Computed values

- bare (100) face of TiN, reaction Mo(NtBu)2(NMe2)2 → Mo(NtBu)2(NMe2)* + NMe2* (Mo(NtBu)2(NMe2)2 = bis(tert-butylimido)bis(dimethylamido)molybdenum) at a full inhibitor layer of ethanol (bound by EtOH → C2H5O* + ½ H2; 6.7 per nm²), less one molecule per cell,, 1.78 nm² periodic slab, gas held at 10 Pa: transition-state theory on r²SCAN+rVV10 (remark: not checked against measurements; a product has no bond to the surface, and might desorb; with estimated vibrations) log10 of the reverse rate constant in s⁻¹ (250 °C) 4.5